Relaxed structures from a DFT study of these cases:
- an O vacancy with added N near the interface of monoclinic HfO2(001) on amorphous SiO2
- an O vacancy near the interface of monoclinic HfO2(001) on amorphous SiO2

They can include metastable forms and reference structures, such as a clean host or a free molecule. Learned potentials proposed many of the starting structures, and made any amorphous part.

A periodic cell (Hf50NO177Si39, charge +5), relaxed in HSE06:
267
Lattice="11.4649 0 0 0.1224 11.5557 0 0 0 26.6217" pbc="T T T"
O 0.521 4.048 0.049
O 10.494 1.802 0.106
O 2.906 8.606 0.109
O 7.942 8.801 0.093
O 3.446 11.287 0.121
O 1.216 6.71 0.214
O 6.138 4.101 0.305
O 2.797 2.257 0.53
O 9.62 5.272 0.512
O 0.612 9.274 0.516
Hf 5.696 11.349 0.608
O 7.456 0.209 0.658
O 5.495 6.939 0.787
Hf 3.576 6.733 0.875
Hf 10.014 8.977 0.929
Hf 0.792 2.203 1.189
Hf 7.751 4.459 1.213
Hf 9.14 0.75 1.382
Hf 4.711 3.147 1.357
Hf 0.133 5.56 1.539
Hf 6.837 7.981 1.65
Hf 2.416 10.057 1.55
O 1.203 0.275 1.808
O 8.297 2.653 1.817
O 3.597 4.866 1.764
O 5.821 9.688 1.89
O 10.647 7.328 2.018
O 5.475 1.438 2.399
O 10.146 10.664 2.433
O 0.915 3.75 2.536
O 7.764 6.138 2.469
O 3.292 8.317 2.606
O 10.835 1.721 2.741
O 8.625 8.647 2.719
O 6.309 4.011 2.818
O 3.843 10.922 2.842
O 1.645 6.242 2.853
O 10.334 5.082 3.228
O 8.168 0.529 3.309
O 3.531 2.807 3.25
O 1.252 9.69 3.308
O 5.926 7.56 3.522
Hf 7.14 2.249 3.623
Hf 2.625 4.584 3.645
Hf 0.342 11.506 3.62
Hf 9.508 6.929 3.661
Hf 4.842 9.299 3.734
Hf 3.982 1.018 4.012
Hf 10.872 3.318 4.105
Hf 6.332 5.659 4.122
Hf 1.784 7.886 4.117
Hf 8.686 10.268 4.07
O 1.949 0.727 4.455
O 8.862 3.019 4.5
O 4.33 5.38 4.475
O 6.669 10.027 4.462
O 11.235 7.527 4.603
O 5.87 1.258 5.065
O 1.306 3.576 5.114
O 8.219 5.891 5.126
O 10.566 10.487 5.098
O 3.658 8.185 5.208
O 11.154 1.419 5.348
O 6.588 3.72 5.369
O 2.068 6.02 5.429
O 8.947 8.346 5.384
O 4.384 10.637 5.425
O 3.61 1.975 5.955
O 10.506 4.363 5.964
O 1.402 8.91 6.022
O 8.307 11.249 5.966
O 5.985 6.519 6.094
Hf 1.611 1.676 6.24
Hf 8.489 4.033 6.256
Hf 3.965 6.32 6.308
Hf 10.871 8.602 6.303
Hf 6.311 10.947 6.253
Hf 9.934 0.382 6.683
Hf 5.347 2.69 6.673
Hf 0.773 5.022 6.719
Hf 7.719 7.328 6.737
Hf 3.143 9.603 6.772
O 8.996 2.211 7.121
O 4.316 4.441 7.116
O 6.668 9.076 7.102
O 2.159 11.376 7.132
O 11.345 6.827 7.278
O 6.217 1.013 7.697
O 1.643 3.329 7.723
O 10.934 10.247 7.724
O 8.602 5.653 7.783
O 4.041 7.904 7.839
O 7.037 3.615 7.945
O 0.12 1.244 7.973
O 2.462 5.9 8.033
O 9.381 8.19 8.044
O 4.78 10.496 8.061
O 8.914 0.102 8.558
O 4.322 2.371 8.65
O 11.194 4.695 8.68
O 6.705 7.053 8.747
Hf 7.912 1.846 8.804
O 2.113 9.258 8.769
Hf 3.29 4.092 8.853
Hf 5.741 8.816 8.916
Hf 1.121 11.064 8.902
Hf 10.278 6.5 9.014
Hf 4.687 0.533 9.34
Hf 0.079 2.816 9.306
Hf 7.148 5.184 9.316
Hf 9.482 9.832 9.308
Hf 2.55 7.394 9.37
O 7.448 9.749 9.601
O 2.703 0.321 9.766
O 5.095 4.847 9.753
O 9.573 2.462 9.869
O 0.576 7.145 10.032
O 6.572 0.872 10.295
O 1.969 3.05 10.31
O 11.362 10.036 10.331
O 8.945 5.4 10.413
O 7.286 3.32 10.501
O 4.397 7.68 10.544
O 0.423 0.968 10.605
O 2.794 5.493 10.605
O 9.617 7.957 10.758
O 5.234 10.191 10.756
O 9.095 10.935 11.163
O 11.173 3.745 11.266
O 4.304 1.47 11.357
Hf 7.205 10.691 11.437
Hf 2.262 1.33 11.53
Hf 4.736 5.753 11.462
O 6.675 6.038 11.51
Hf 9.146 3.64 11.557
Hf 6.097 2.328 11.77
Hf 1.391 4.567 11.829
Hf 11.426 8.307 11.77
O 2.683 10.609 11.916
Hf 10.69 0.016 11.981
O 7.105 8.64 11.979
Hf 8.389 6.969 12.261
Hf 5.159 8.791 12.26
O 1.773 7.455 12.428
O 4.86 3.902 12.513
N 3.53 10.445 12.749
O 7.046 0.761 12.831
O 2.387 3.014 12.823
O 11.023 9.874 12.843
O 9.567 1.584 12.879
O 7.584 3.106 13.032
O 9.298 5.042 13.024
O 10.434 7.162 13.139
O 0.921 0.602 13.201
O 4.269 7.306 13.224
O 0.473 5.125 13.438
O 2.997 5.311 13.396
O 3.813 11.475 13.456
Si 3.606 3.789 13.569
Si 2.716 6.948 13.63
O 5.903 10.089 13.645
Si 8.147 1.707 13.667
Si 10.521 5.684 13.913
O 8.021 7.174 14.174
O 1.694 9.799 14.368
Si 1.022 11.294 14.606
Si 5.093 10.991 14.681
O 4.027 3.169 14.921
O 2.241 7.369 15.092
O 5.619 0.755 15.23
O 10.975 11.129 15.185
O 8.018 1.589 15.256
O 8.895 9.308 15.423
O 10.401 5.376 15.469
Si 1.477 8.725 15.597
O 1.925 0.322 15.722
Si 8.198 7.829 15.652
O 11.356 8.583 15.731
O 4.192 10.256 15.741
Si 10.323 9.829 15.983
Si 6.698 1.49 16.248
O 6.732 7.932 16.278
O 6.034 2.932 16.539
Si 4.518 3.51 16.462
O 4.417 5.108 16.547
Si 2.932 10.83 16.641
O 9.047 7.006 16.768
O 2.088 9.464 16.906
Si 10.222 5.917 17.017
O 3.472 2.739 17.374
O 0.132 6.617 17.487
O 4.542 7.637 17.509
O 10.213 10.212 17.51
O 6.968 0.676 17.576
Si 6.042 8.244 17.71
Si 4.107 6.103 17.818
O 3.368 0.111 17.862
O 6.228 9.827 17.867
O 9.927 4.771 18.139
O 2.555 6.033 18.135
Si 3.028 1.611 18.444
O 1.45 1.666 18.681
Si 6.906 11.033 18.703
Si 1.125 6.403 18.758
O 5.019 5.502 18.998
O 6.639 7.543 19.04
Si 9.986 10.568 19.073
O 8.379 10.714 19.284
O 10.663 0.368 19.372
Si 10.633 4.388 19.606
O 0.575 5.18 19.637
O 1.213 7.743 19.613
O 3.959 1.814 19.721
Si 0.293 1.462 19.812
O 10.926 2.832 19.837
O 5.83 11.37 19.834
Si 6.104 6.283 19.914
O 10.633 9.393 19.97
O 7.333 5.329 20.259
O 1.71 10.143 20.448
Si 0.631 8.928 20.517
Si 4.755 0.793 20.701
O 9.752 4.844 20.87
O 1.065 1.013 21.182
O 5.343 6.69 21.291
O 3.573 0.022 21.525
O 5.83 1.634 21.538
Si 8.291 4.953 21.508
Si 2.095 11.258 21.575
O 5.217 4.111 21.969
O 7.748 3.538 22.135
O 0.503 8.465 22.063
Si 6.256 2.936 22.369
Si 4.999 5.636 22.471
O 8.268 6.154 22.617
O 1.641 10.623 23.019
O 3.52 5.742 23.054
Si 0.728 9.313 23.415
O 5.966 5.862 23.75
O 6.077 2.427 23.91
Si 7.384 6.573 23.917
O 10.763 9.741 24.018
O 7.148 8.138 24.214
O 10.147 0.655 24.334
O 11.237 2.946 24.41
O 1.721 4.629 24.379
Si 3.236 5.114 24.518
O 8.272 10.408 24.514
O 3.539 1.374 24.595
O 1.367 8.398 24.593
O 10.719 5.466 24.752
Si 9.803 10.737 24.808
Si 4.817 2.379 24.885
O 4.146 3.834 24.948
Si 0.334 4.319 25.046
Si 11.096 1.58 25.198
O 8.134 5.984 25.246
Si 7.285 9.364 25.256
O 1.132 1.067 25.72
O 3.487 6.175 25.666
Si 9.663 6.164 25.739
O 5.944 10.128 25.703
Si 2.775 1.056 25.982
O 10.143 7.66 26.028
Si 1.408 8.19 26.178
O 5.212 1.768 26.372
O 9.963 10.744 26.443

A periodic cell (Hf50NO177Si39, charge +5), relaxed in HSE06:
267
Lattice="11.4649 0 0 0.1224 11.5557 0 0 0 26.6217" pbc="T T T"
O 0.527 4.05 0.045
O 10.497 1.802 0.103
O 2.909 8.609 0.108
O 7.947 8.803 0.093
O 3.449 11.289 0.119
O 1.221 6.711 0.218
O 6.138 4.104 0.302
O 2.798 2.26 0.52
O 9.625 5.271 0.515
O 0.614 9.276 0.515
O 7.459 0.214 0.649
Hf 5.699 11.351 0.599
O 5.501 6.945 0.778
Hf 3.583 6.737 0.871
Hf 10.016 8.979 0.929
Hf 0.794 2.205 1.186
Hf 7.75 4.463 1.211
Hf 4.707 3.149 1.348
Hf 9.141 0.753 1.379
Hf 0.133 5.562 1.539
Hf 2.416 10.059 1.549
Hf 6.838 7.986 1.65
O 1.207 0.28 1.81
O 8.297 2.656 1.816
O 3.599 4.872 1.762
O 5.822 9.695 1.889
O 10.647 7.331 2.02
O 5.472 1.442 2.393
O 10.143 10.667 2.43
O 0.91 3.753 2.531
O 7.762 6.142 2.467
O 3.29 8.318 2.605
O 10.835 1.722 2.74
O 8.624 8.65 2.722
O 6.307 4.013 2.816
O 3.838 10.921 2.844
O 1.639 6.242 2.859
O 3.514 2.803 3.23
O 10.329 5.084 3.227
O 8.162 0.529 3.304
O 1.244 9.689 3.3
O 5.919 7.56 3.516
Hf 7.136 2.251 3.62
Hf 2.622 4.585 3.641
Hf 0.339 11.507 3.618
Hf 9.507 6.931 3.662
Hf 4.839 9.301 3.735
Hf 3.976 1.022 4.004
Hf 10.866 3.321 4.102
Hf 6.328 5.661 4.119
Hf 1.782 7.891 4.116
Hf 8.681 10.272 4.071
O 1.945 0.71 4.467
O 8.857 3.015 4.502
O 4.327 5.376 4.476
O 6.665 10.024 4.467
O 11.234 7.528 4.608
O 5.863 1.258 5.063
O 1.298 3.582 5.105
O 8.213 5.893 5.123
O 10.559 10.493 5.099
O 3.653 8.188 5.208
O 11.153 1.423 5.35
O 6.583 3.72 5.368
O 2.066 6.028 5.431
O 8.946 8.348 5.388
O 4.381 10.64 5.427
O 3.6 2.002 5.92
O 10.496 4.369 5.959
O 1.397 8.939 6.012
O 8.301 11.258 5.966
O 5.979 6.529 6.086
Hf 1.608 1.684 6.239
Hf 8.48 4.032 6.256
Hf 3.961 6.322 6.307
Hf 10.868 8.609 6.304
Hf 6.305 10.948 6.257
Hf 9.93 0.387 6.684
Hf 5.334 2.685 6.666
Hf 0.762 5.03 6.712
Hf 7.713 7.329 6.737
Hf 3.141 9.607 6.776
O 8.994 2.216 7.129
O 4.323 4.447 7.12
O 6.67 9.081 7.108
O 2.199 11.407 7.182
O 11.346 6.84 7.282
O 6.207 1.018 7.705
O 1.626 3.34 7.708
O 10.931 10.251 7.73
O 8.592 5.655 7.778
O 4.029 7.907 7.836
O 7.025 3.611 7.948
O 0.121 1.244 7.968
O 2.453 5.895 8.035
O 9.372 8.193 8.05
O 4.776 10.495 8.059
O 8.905 0.101 8.559
O 4.234 2.325 8.592
O 11.177 4.706 8.666
O 6.689 7.048 8.743
Hf 7.9 1.845 8.808
Hf 3.285 4.093 8.847
O 2.082 9.244 8.756
Hf 5.737 8.821 8.92
Hf 1.112 11.061 8.911
Hf 10.269 6.506 9.015
Hf 0.057 2.832 9.289
Hf 7.143 5.184 9.316
Hf 9.464 9.833 9.313
Hf 4.672 0.531 9.354
Hf 2.534 7.39 9.366
O 7.442 9.742 9.616
O 5.087 4.821 9.757
O 2.701 0.157 9.926
O 9.564 2.469 9.867
O 0.559 7.146 10.043
O 6.558 0.864 10.307
O 1.948 3.081 10.284
O 11.35 10.046 10.343
O 8.947 5.397 10.401
O 7.285 3.314 10.503
O 4.387 7.686 10.533
O 0.397 0.994 10.577
O 2.796 5.503 10.615
O 5.228 10.212 10.725
O 9.597 7.963 10.774
O 9.064 10.938 11.164
O 4.291 1.605 11.251
O 11.172 3.754 11.264
Hf 2.224 1.376 11.486
Hf 4.739 5.753 11.459
O 6.683 6.008 11.487
Hf 7.179 10.685 11.461
Hf 9.144 3.647 11.558
Hf 6.095 2.344 11.775
Hf 1.384 4.589 11.841
Hf 11.403 8.305 11.788
Hf 10.665 0.015 11.956
O 7.029 8.614 11.963
Hf 5.078 8.825 12.236
Hf 8.36 6.976 12.267
O 1.742 7.42 12.436
O 4.864 3.928 12.532
O 3.405 10.207 12.644
O 2.387 3.024 12.83
O 10.964 9.879 12.84
N 3.438 11.408 12.785
O 7.033 0.782 12.862
O 9.564 1.59 12.873
O 7.59 3.123 13.04
O 9.28 5.058 13.021
O 0.928 0.527 13.147
O 10.417 7.171 13.158
O 4.246 7.303 13.206
O 0.446 5.115 13.445
O 2.976 5.301 13.436
Si 3.611 3.79 13.586
Si 2.699 6.937 13.639
O 5.901 10.116 13.595
O 4.003 0.365 13.7
Si 8.153 1.728 13.685
Si 10.501 5.688 13.92
O 8.006 7.18 14.182
O 1.625 9.743 14.355
Si 0.987 11.242 14.575
Si 5.198 10.954 14.756
O 4.081 3.166 14.925
O 2.216 7.346 15.103
O 10.948 11.124 15.178
O 8.083 1.638 15.283
O 8.871 9.313 15.434
O 5.815 0.574 15.455
O 10.388 5.382 15.477
Si 1.44 8.695 15.605
O 1.91 0.284 15.666
Si 8.19 7.828 15.663
O 4.164 10.199 15.672
O 11.32 8.572 15.764
Si 10.299 9.831 15.994
O 6.725 7.936 16.288
Si 6.825 1.485 16.354
Si 4.562 3.496 16.473
O 6.069 2.896 16.575
O 4.477 5.098 16.566
Si 2.926 10.804 16.589
O 9.043 7.009 16.781
O 2.075 9.452 16.892
Si 10.224 5.923 17.026
O 3.489 2.735 17.367
O 0.14 6.618 17.495
O 4.551 7.657 17.523
O 10.191 10.236 17.515
O 7.143 0.737 17.715
Si 6.049 8.28 17.72
O 3.388 0.098 17.789
Si 4.135 6.11 17.819
O 6.282 9.87 17.843
O 9.938 4.771 18.145
O 2.575 6.015 18.105
Si 3.046 1.582 18.411
O 1.469 1.627 18.663
Si 6.97 11.03 18.75
Si 1.154 6.39 18.75
O 5.038 5.534 19.017
O 6.639 7.596 19.063
Si 10.013 10.544 19.095
O 10.68 0.349 19.398
O 8.413 10.644 19.364
Si 10.654 4.38 19.604
O 0.597 5.171 19.631
O 1.276 7.721 19.617
O 3.979 1.762 19.689
Si 0.319 1.448 19.808
O 10.958 2.822 19.821
Si 6.121 6.322 19.929
O 10.693 9.357 19.948
O 5.86 11.335 19.86
O 7.36 5.374 20.261
Si 0.685 8.909 20.514
O 1.754 10.132 20.452
Si 4.777 0.774 20.698
O 9.77 4.829 20.87
O 1.098 1.009 21.177
O 5.361 6.714 21.31
O 3.601 0.019 21.541
O 5.843 1.648 21.514
Si 8.309 4.963 21.506
Si 2.123 11.253 21.579
O 5.22 4.123 21.952
O 7.75 3.55 22.121
O 0.537 8.455 22.061
Si 6.258 2.947 22.353
Si 5.008 5.644 22.472
O 8.291 6.154 22.628
O 1.656 10.622 23.02
O 3.529 5.75 23.054
Si 0.742 9.311 23.412
O 5.981 5.848 23.75
O 6.072 2.431 23.891
Si 7.395 6.567 23.921
O 10.773 9.741 24.004
O 7.152 8.132 24.216
O 10.152 0.654 24.33
O 11.242 2.946 24.408
O 1.722 4.635 24.37
Si 3.238 5.116 24.514
O 8.281 10.401 24.507
O 3.539 1.373 24.588
O 1.373 8.397 24.595
O 10.72 5.465 24.751
Si 9.811 10.732 24.801
Si 4.817 2.38 24.874
O 4.146 3.834 24.942
Si 0.337 4.32 25.043
Si 11.099 1.579 25.195
O 8.137 5.981 25.255
Si 7.292 9.361 25.254
O 1.134 1.063 25.716
O 3.489 6.175 25.663
Si 9.668 6.163 25.742
O 5.951 10.128 25.697
Si 2.777 1.056 25.976
O 10.147 7.66 26.029
Si 1.411 8.191 26.18
O 5.216 1.77 26.361
O 9.969 10.741 26.437

A periodic cell (Hf50NO177Si39, charge +4, net moment 1 μB), relaxed in HSE06:
267
Lattice="11.4649 0 0 0.1224 11.5557 0 0 0 26.6217" pbc="T T T"
O 10.5 1.795 0.116
O 0.526 4.042 0.059
O 2.906 8.602 0.113
O 7.947 8.793 0.1
O 3.452 11.281 0.121
O 1.214 6.705 0.218
O 6.152 4.098 0.309
O 2.802 2.252 0.538
O 9.626 5.267 0.514
O 0.614 9.27 0.523
Hf 5.7 11.347 0.63
O 7.463 0.203 0.662
O 5.492 6.939 0.795
Hf 3.574 6.73 0.901
Hf 10.018 8.971 0.944
Hf 0.798 2.195 1.203
Hf 7.762 4.45 1.225
Hf 9.145 0.743 1.396
Hf 4.724 3.145 1.37
Hf 0.14 5.554 1.554
Hf 2.421 10.053 1.558
Hf 6.843 7.969 1.66
O 1.208 0.269 1.811
O 8.308 2.644 1.821
O 3.606 4.858 1.769
O 5.836 9.681 1.895
O 10.652 7.32 2.02
O 5.484 1.428 2.398
O 10.153 10.656 2.438
O 0.925 3.742 2.545
O 7.769 6.13 2.471
O 3.3 8.312 2.605
O 10.843 1.713 2.75
O 8.633 8.639 2.726
O 6.316 4 2.821
O 3.857 10.919 2.831
O 1.661 6.237 2.853
O 10.345 5.076 3.235
O 8.177 0.523 3.315
O 3.55 2.806 3.261
O 1.266 9.687 3.316
O 5.934 7.554 3.526
Hf 7.151 2.245 3.639
Hf 0.35 11.502 3.636
Hf 2.635 4.578 3.662
Hf 9.517 6.925 3.677
Hf 4.851 9.295 3.741
Hf 3.99 1.009 4.021
Hf 10.883 3.311 4.121
Hf 6.341 5.652 4.133
Hf 1.791 7.88 4.13
Hf 8.694 10.261 4.086
O 1.958 0.727 4.451
O 8.873 3.014 4.5
O 4.34 5.379 4.474
O 6.677 10.02 4.463
O 11.244 7.525 4.603
O 5.88 1.257 5.062
O 1.32 3.571 5.118
O 8.23 5.888 5.123
O 10.578 10.483 5.102
O 3.667 8.184 5.204
O 11.167 1.412 5.355
O 6.602 3.719 5.367
O 2.08 6.014 5.433
O 8.961 8.342 5.389
O 4.389 10.639 5.408
O 3.621 1.956 5.962
O 10.518 4.352 5.97
O 1.41 8.892 6.024
O 8.317 11.24 5.969
O 5.994 6.514 6.094
Hf 1.622 1.664 6.257
Hf 8.499 4.026 6.269
Hf 3.973 6.314 6.323
Hf 10.88 8.595 6.324
Hf 6.315 10.942 6.262
Hf 9.945 0.371 6.699
Hf 5.355 2.692 6.683
Hf 0.787 5.008 6.736
Hf 7.728 7.326 6.748
Hf 3.151 9.6 6.773
O 9.005 2.201 7.117
O 4.317 4.438 7.109
O 6.689 9.077 7.1
O 2.149 11.36 7.115
O 11.357 6.814 7.272
O 6.234 1.007 7.688
O 1.663 3.311 7.724
O 10.943 10.236 7.729
O 8.612 5.648 7.766
O 4.043 7.898 7.829
O 7.051 3.609 7.938
O 0.13 1.233 7.981
O 2.469 5.887 8.045
O 4.796 10.496 8.012
O 9.398 8.179 8.053
O 8.922 0.093 8.563
O 4.368 2.39 8.637
O 11.225 4.687 8.682
O 6.716 7.055 8.739
Hf 7.928 1.841 8.817
O 2.128 9.261 8.765
Hf 3.305 4.081 8.88
Hf 5.749 8.825 8.922
Hf 1.139 11.064 8.924
Hf 10.298 6.491 9.026
Hf 4.707 0.53 9.324
Hf 0.118 2.8 9.327
Hf 7.164 5.186 9.312
Hf 9.481 9.825 9.331
Hf 2.545 7.391 9.375
O 7.461 9.724 9.615
O 2.718 0.373 9.699
O 5.104 4.863 9.743
O 9.599 2.445 9.869
O 0.572 7.17 10.027
O 6.596 0.869 10.285
O 1.998 3.044 10.313
O 11.354 10.045 10.339
O 8.981 5.385 10.366
O 7.312 3.316 10.479
O 4.391 7.692 10.515
O 0.463 0.957 10.622
O 2.807 5.499 10.629
O 5.229 10.217 10.641
O 9.609 7.97 10.779
O 9.071 10.927 11.188
O 4.337 1.499 11.3
O 11.186 3.735 11.263
Hf 9.162 3.651 11.545
Hf 4.773 5.787 11.46
O 6.725 5.992 11.466
Hf 7.175 10.674 11.464
Hf 2.328 1.216 11.581
Hf 6.111 2.34 11.747
Hf 1.425 4.513 11.834
Hf 11.431 8.336 11.793
O 2.57 10.592 11.845
Hf 10.686 0.033 11.982
O 6.982 8.627 11.98
Hf 4.988 8.905 12.225
Hf 8.35 7.018 12.267
O 1.779 7.482 12.428
O 4.871 3.928 12.506
N 3.462 10.399 12.731
O 7.062 0.795 12.806
O 2.422 2.975 12.828
O 9.57 1.623 12.867
O 10.972 9.889 12.854
O 7.586 3.14 13.021
O 9.286 5.08 12.99
O 0.855 0.632 13.239
O 10.422 7.197 13.161
O 4.277 7.28 13.17
O 3.615 0.016 13.417
O 0.458 5.138 13.398
O 2.972 5.298 13.42
O 5.865 10.215 13.533
Si 3.621 3.791 13.563
Si 2.722 6.946 13.615
Si 8.148 1.739 13.65
Si 10.514 5.701 13.885
O 7.998 7.181 14.182
O 1.638 9.812 14.383
Si 4.988 11.122 14.54
Si 0.992 11.307 14.624
O 4.045 3.194 14.925
O 2.259 7.384 15.078
O 5.582 0.836 15.158
O 8.006 1.612 15.239
O 10.948 11.126 15.224
O 10.394 5.363 15.441
O 8.896 9.288 15.45
Si 1.486 8.733 15.597
Si 8.188 7.818 15.664
O 4.209 10.327 15.671
O 1.888 0.332 15.75
O 11.368 8.573 15.779
Si 10.324 9.813 16.006
Si 6.667 1.498 16.204
O 6.727 7.914 16.3
Si 4.517 3.52 16.466
O 6.031 2.942 16.561
O 4.413 5.117 16.567
Si 2.955 10.841 16.602
O 9.034 6.972 16.768
O 2.143 9.458 16.893
Si 10.214 5.888 16.991
O 3.458 2.752 17.37
O 6.937 0.657 17.52
O 0.123 6.582 17.471
O 4.528 7.639 17.528
O 10.205 10.177 17.54
Si 6.029 8.24 17.719
O 3.384 0.117 17.84
Si 4.092 6.107 17.833
O 6.205 9.819 17.883
O 9.922 4.742 18.122
O 2.541 6.039 18.155
Si 3.021 1.605 18.423
O 1.442 1.651 18.669
Si 6.885 11.045 18.675
Si 1.101 6.398 18.753
O 4.992 5.507 19.024
O 6.626 7.542 19.054
Si 9.963 10.571 19.084
O 8.357 10.741 19.275
O 10.649 0.367 19.373
Si 10.622 4.377 19.593
O 0.557 5.179 19.641
O 1.156 7.746 19.601
O 3.932 1.821 19.716
Si 0.29 1.454 19.803
O 10.927 2.826 19.837
O 5.822 11.4 19.814
Si 6.087 6.286 19.927
O 10.595 9.411 20.017
O 7.313 5.323 20.265
O 1.691 10.132 20.447
Si 0.601 8.928 20.523
Si 4.736 0.802 20.687
O 9.733 4.832 20.854
O 1.059 1.006 21.176
O 5.341 6.698 21.311
O 3.564 0.013 21.51
O 5.801 1.642 21.54
Si 8.279 4.947 21.505
Si 2.087 11.249 21.566
O 5.208 4.118 21.985
O 7.737 3.533 22.134
O 0.501 8.454 22.07
Si 6.243 2.935 22.373
Si 4.997 5.643 22.489
O 8.264 6.15 22.613
O 1.64 10.617 23.015
O 3.52 5.752 23.076
Si 0.728 9.308 23.419
O 5.971 5.864 23.763
O 6.077 2.421 23.913
Si 7.391 6.574 23.92
O 10.764 9.74 24.018
O 7.154 8.139 24.219
O 10.152 0.651 24.343
O 11.236 2.943 24.422
O 1.728 4.613 24.388
Si 3.239 5.112 24.537
O 8.275 10.405 24.522
O 3.541 1.376 24.602
O 1.368 8.397 24.599
O 10.731 5.465 24.758
Si 9.806 10.732 24.817
Si 4.822 2.377 24.895
O 4.157 3.835 24.954
Si 0.339 4.313 25.059
Si 11.101 1.575 25.21
O 8.148 5.983 25.241
Si 7.288 9.362 25.269
O 1.138 1.062 25.722
O 3.483 6.17 25.686
Si 9.674 6.163 25.745
O 5.949 10.128 25.714
Si 2.78 1.053 25.99
O 10.149 7.66 26.03
Si 1.409 8.185 26.186
O 5.218 1.766 26.379
O 9.969 10.736 26.45
